* the reaction C2* → 2 C* on Mo/N-terminated β-Mo2N(001): optB88-vdW//rev-vdW-DF2 (remark: the same calculation in rev-vdW-DF2 missed its lab check; the saddle has no imaginary mode on a rigid slab; a lower path, on which other bonds change too, may exist) activation barrier from the adsorbed reactant 1.95 eV
* second transition state in the aqueous cleavage of the Si-C bond of Si(OH)3-CH2SiH3 (a cluster model of SiC or SiCO) by OH⁻, 3 further explicit waters, etchant at 1 mol/L, associative path; at this point: Si-C breaks and H transfer: B3LYP-D4/C-PCM Si-C distance (bond to the leaving group) 2.839 Å, magnitude of the imaginary frequency 181 cm-1
* 3-layer stack of H-MoTe2 in AbA CaC AcA stacking, site letters run upward through the stack, cations lowercase and anions uppercase: HSE06 on r2SCAN+rVV10 geometries (remark: not checked against measurements) theoretical band gap 1.39 eV
* amorphous indium-gallium oxide (3:1 In:Ga), In atom (bonded to 6 O; 3.86 Å from the defect) at an O vacancy holding two H (charge 0; as two H on metals; the missing O was bonded to 3 In; nearest metals In at 1.9 Å, In at 2.1 Å, In at 2.1 Å, In at 3.7 Å and In at 3.7 Å): LAK on r2SCAN geometries (remark: such values missed their lab check, which had only other elements; a learned potential made the glass) quadrupole coupling C_Q of ¹¹⁵In -161 MHz
* gaseous Pt(CO)3(NH3)⁺, doublet, cation of: amminetricarbonylplatinum: ωB97X-D3(BJ) shortest Pt-C distance (center to ligand) 1.964 Å, longest Pt-C distance (center to ligand) 2.007 Å, Pt-N distance 2.248 Å, smallest C-Pt-C angle 95 degrees, largest C-Pt-C angle 153 degrees, smallest C-Pt-N angle 91 degrees
* an isolated pair of neutral Ca and Cr atoms, lowest electronic state found, relative to the separate atoms: scalar-relativistic r2SCAN (remark: not checked against measurements) interaction energy (0.5 Å apart) 937.4 eV, interaction energy (0.6 Å apart) 536.5 eV, interaction energy (0.7 Å apart) 295.3 eV, interaction energy (0.8 Å apart) 171.6 eV, interaction energy (0.9 Å apart) 109.3 eV, interaction energy (1 Å apart) 70.22 eV
* gas-phase dissociation InMe2(OSiH3)⁺ → InMe(OSiH3)⁺ + CH3: ωB97M-V//ωB97X-D3(BJ) (remark: not checked against measurements) dissociation energy at 0 K 0.61 eV
* LiPt [P6̄m2], relaxed using the r2SCAN functional: GGA-PBEsol product ρλ of resistivity and mean free path (constant mean free path, along a) 7.30 ×10⁻¹⁶ Ω m², product ρλ of resistivity and mean free path (constant mean free path, along c) 31.4 ×10⁻¹⁶ Ω m², product ρλ of resistivity and mean free path (constant mean free path, from the conductivity's mean over directions) 9.80 ×10⁻¹⁶ Ω m²
* gaseous LaCl2Br, name: bromodichlorolanthanum: binary-encounter-Bethe (BEB) theory on Hartree-Fock orbitals with an ωB97M-V threshold (remark: not checked against measurements; Hartree-Fock's electronic state may differ from DFT's) electron-impact ionization rate coefficient (Maxwellian electrons, kT = 2 eV) 3.7e-16 m³/s, electron-impact ionization rate coefficient (Maxwellian electrons, kT = 3 eV) 3.4e-15 m³/s, electron-impact ionization rate coefficient (Maxwellian electrons, kT = 5 eV) 2.3e-14 m³/s, electron-impact ionization rate coefficient (Maxwellian electrons, kT = 10 eV) 1.1e-13 m³/s
* elemental silicon [Fd3̄m], ordered alloy formed by replacing 1 out of every 32 Si atoms with As, cell formula Si₃₁As, SG I4̄3m, charge 0, shear plane (111), shear direction [112̄], other σij = 0: r²SCAN volume change (at 1.4% shear strain) 0.0 %, volume change (at 3.5% shear strain) 0.0 %, volume change (at 7% shear strain) -0.1 %, volume change (at 10.5% shear strain) -0.3 %, volume change (at 14% shear strain) -0.6 %, volume change (at 17.5% shear strain) -0.9 %
* β-Si₃N₄(0001) slab terminated by 6.0 NH₂ and 6.0 NH per square nanometer of surface, adsorbed product of the step N-H* + MoCl5 → N-MoCl4* + HCl, θ = 0.67 nm⁻²: r2SCAN on r2SCAN+rVV10 geometries (remark: the product may have lower forms) shift of the vacuum level by the adsorbate (relative to the adsorbate-free surface) 2.09 eV
* amorphous InGaZnO₄ quenched at 3 K/ps, Zn atom (bonded to 4 O; 3.43 Å from the defect) at an O vacancy (charge +2; the missing O was bonded to 2 In and 1 Ga; nearest metals In at 2.5 Å, In at 2.6 Å, Ga at 2.6 Å, Ga at 3.2 Å and Zn at 3.2 Å): r²SCAN (remark: such values missed their lab check; a learned potential made the glass; the sign means little, as η is near 1) quadrupole coupling C_Q of ⁶⁷Zn 20.9 MHz, field-gradient asymmetry η 0.92
* monoclinic hafnium(IV) oxide, Fᵢ-N_{O} associate, charge -1, spin 1/2, on the O site with 3 Hf at a mean 2.08 Å, about C1 symmetry, nucleus: F with 1 N at 2.15 Å, 3 Hf at 2.20 to 2.57 Å and 3 O at 2.34 to 2.46 Å, part of the defect, 2.15 Å from the atom with the most spin: PBEsol on HSE06 geometries (remark: this charge is never the stable one; in a test radical the isotropic part was over 25% off the all-electron value) isotropic ¹⁹F hyperfine coupling a 508 MHz, axial ¹⁹F hyperfine coupling b (A∥ = a + 2b) 168 MHz
* S at the Σ7 (321)[-111] symmetric tilt grain boundary in bcc Mo, interstitial, 1.08 solute atoms per nm²: PBEsol + Landauer transport (remark: the same calculation in r2SCAN missed its lab check on pure metals' clean boundaries; may not be converged) specific resistance added to the clean boundary's 0.033 fΩ m², specific resistance 0.771 fΩ m², mean electron reflection probability 48.7 %, Landauer conductance per area 0.6321 ×10¹⁵ S/m²
* C vacancy near the interface of SiO2 on 4H-SiC(11-20), in 4H-SiC, d = 3.8 Å from interface 2, site CN = 4 (Si): HSE (remark: one site in one model; this method missed its lab check) isotropic Si-29 hyperfine coupling of the atom with the most spin (charge state -1) -368.7 MHz
* ceria (ceric oxide) [Fm3̄m], Sn_{Ce} center: r²SCAN (remark: this charge state isn't settled) distance from the Sn atom to its nearest neighbour, O (charge 0) 2.22 Å, displacement of the Sn atom from the lattice site (charge 0) 0.00 Å